DFT results

V_Te× in Zr₃SSe₄Te (P3m1) (36-atom cell) was studied in rVV10, where its density of states within about 0.4 eV of the Fermi level equals 0.339 states/eV per atom. Within vdW-DF-cx, Sc_Mn in MnRu₂Sb (Fm3̄m) (1 in 8) (remark: doubtful: it includes the strain energy of another functional's geometry) is found to have a substitution energy of -2.19 eV. Within BEEF-vdW, Fe₄Pt₃Cu₂ (C2/m) is found to have a net moment of 1.36 μB per atom. Ge_Ti in cubic TiC (1 in 16) was studied in r2SCAN meta-GGA, where its lattice constant a equals 4.330 Å, its mean distance from the doped site to its 6 nearest neighbours equals 2.165 Å and its change in volume per atom equals 0.145 %. Within HSE06 hybrid DFT, the (11-20) surface of KErTe2 (R-3m) (4.4 Å film) is found to have an electron affinity of 2.66 eV. Te substituting for Se in Pd2SeS3 (P21) (1 in 4) was studied in r2SCAN+rVV10, where its lattice constant a equals 5.677 Å, its lattice constant b equals 5.567 Å, its lattice constant c equals 7.653 Å, its mean distance from the doped site to its 3 nearest neighbours equals 2.504 Å and its change in volume per atom equals 1.768 %. Within DFT-LDA, Al_As× in ordered Ga₀.₂₅Al₀.₇₅As₀.₅Sb₀.₅ (P4̄m2) (32-atom cell, from the pure elements) (remark: doubtful: it includes the strain energy of another functional's geometry) is found to have a defect formation energy of 3.04 eV. Within r2SCAN meta-GGA, Si_Al in kappa-Co₃AlC (25% Si) is found to have a density of states within about 0.4 eV of the Fermi level of 0.669 states/eV per atom. The (010) face of GaAlTe₃ (Cc) (12.6 Å film) was studied in HSE06 hybrid DFT, where its electron affinity equals 4.10 eV. Within r2SCAN+rVV10, MgAsTe₂Br (C2/m) is found to have a calculated band gap of 0.92 eV. Within HSE06 hybrid DFT, Sc₂VNi₉ (P4/mmm) is found to have a density of states within about 0.4 eV of the Fermi level of 0.317 states/eV per atom. The (101̄0) face of Ag₂V₃S₆Te (P6̄2m) (9.4 Å film) was studied in SG4, where its calculated band gap equals 0.00 eV. Within r2SCAN meta-GGA, Pt_Au in AuGa (Pnma) (1 in 16) is found to have a lattice constant a of 6.101 Å, a lattice constant b of 3.616 Å, a lattice constant c of 6.371 Å, a mean distance from the doped site to its 10 nearest neighbours of 2.788 Å and a change in volume per atom of -0.982 %. ScBi₃Se₆ (P2₁/m) was studied in DFT (PBEsol) (remark: without LO-TO splitting), where its top optical phonon equals 215 cm⁻¹. Within MACE-MPA-0 (machine-learned potential), LaZnGe (I4̄m2) is found to have a shear modulus (Hill average) of 44.70 GPa, a Young's modulus (Hill average) of 109.4 GPa, an elastic constant C11 of 115.5 GPa, an elastic constant C12 of 45.13 GPa, an elastic constant C13 of 34.87 GPa and an elastic constant C33 of 134.6 GPa. rock-salt YS (Fm-3m) was studied in HSE06 hybrid DFT, where its density of states within about 0.4 eV of the Fermi level equals 0.382 states/eV per atom.